Formula & Symmetry & Functional & Electron effective mass m_e* along the a direction [mₑ] & Effective electron mass in the c direction [mₑ] & Effective electron mass in the b direction [mₑ] \\
\hline
AlSiP3 & #62 & r²SCAN & 0.22 & 0.38 & 0.41 \\